Sc2AlN3 in I4/mmm by LDA -> formation energy from the elements -2.0 eV per atom
trigonal Hg4Ga4SSe7 in P3m1, at the lattice parameters of In4Ga4SSe7 by PBE+D3(BJ) -> near-Fermi-level density of states (DOS, window half-width ≈ 0.4 eV) 0.463 states/eV per atom
Li4YVO6 in C2 by PBEsol -> atomic volume 9 Å³ per atom
tetragonal KO4I in I4_1/a by PBE -> calculated density 3.425 g cm⁻³, lattice constant a 5.864 Å, c 12.97 Å, mean K-site bond distance (CN = 8) 2.893 Å; vs lab value: density = 3.618 g/cm³ (tetragonal, 288 K), a = 5.731, c = 12.605 Å (scheelite, 303 K, X-ray powder diffraction)